Simulation summary

1. orthorhombic InMgCsS3 (#63): vdW-DF3-opt2 computed bandgap 2.28 eV
2. orthorhombic W3Tm2O12 (#32): r2SCANh (remark: 4f levels left out) computed minimum direct band gap 5.56 eV
3. cubic SnCa3S4 (210) surface (#221): r2SCAN surface energy γ 0.62 J/m^2
4. tetragonal TcTiN (#123): r2SCAN formation enthalpy -1.28 eV per atom